Compound & Symmetry & Case & Method & Remark & Electron affinity [eV] \\
\hline
BaZrN$_{2}$ & - & slab model of the (100) surface, roughly 10 Å in thickness, outermost Ba sites occupied by Ca & r²SCAN & - & 1.5 \\
InBiS2 & C2/m & (010) surface, 3.7 Å film & r²SCAN & - & 4.7 \\
(010) Cu$_{2}$GeO$_{3}$ surface & #9 & t$_{film}$ = 15.9 Å & r²SCAN & doubtful: the cells may differ in a second way, such as a distortion that only some of them made, so their differences needn't come from the stated change & 5.4 \\
Cu2GeS2Se & Imm2 & (010) surface, 22.4 Å film & GAM & - & 4.5 \\